Within r²SCAN, NbAgZn6 [P4/mmm] is found to have a ρλ along the worst axis of 17.8 ×10⁻¹⁶ Ω m².
Within r2SCAN+U, Sr3V(BO3)3 [R-3] is found to have a valence band effective density of states Nv at 300 K of 1.8e+21 per cm³, a VB1–VB2 splitting in the spin channel of the VBM of 0.00 eV and an energy offset to the valence-band maximum of the other spin channel of 1.56 eV.
CaAgGe2O6 [C2/c] was studied in r²SCAN, where its mean net atomic charge of Ag from Bader analysis equals 1.02 e, its mean net atomic charge of Ca from Bader analysis equals 1.62 e, its mean net atomic charge of Ge from Bader analysis equals 2.48 e and its mean net atomic charge of O from Bader analysis equals -1.27 e.
Within r²SCAN, 99Ru Mössbauer spectroscopy of YNiRuP2 [I-4m2] is found to have a Ru IS vs. Ru metal of -0.43 mm/s, a Ru quadrupole coupling constant of -0.19 mm/s, a zz component of the Ru electric-field-gradient tensor in its principal axis system of -2.51 ×10²¹ V/m² and an EFG asymmetry parameter η at the Ru site of 0.00.
La8CoRh2Au [P2/m] was studied in r²SCAN, where its D(EF) equals 0.78 per eV per atom.
Mg8Au2In [Imm2] was studied in r²SCAN, where its interband contribution to ε2 at 3 eV equals 7.5 and its interband contribution to ε2 at 5 eV equals 1.9.
Within r2SCAN+rVV10, BaCuPS4 [I-4] is found to have an elastic modulus c11 of 70.2 GPa, an elastic modulus c12 of 28.6 GPa, an elastic modulus c13 of 33.0 GPa, an elastic modulus c33 of 34.4 GPa, an elastic modulus c44 of 9.1 GPa and an elastic modulus c66 of 16.5 GPa.
Cu2F3 [Imm2] was studied in r2SCAN+U, where its D(EF) equals 0.44 per eV per atom.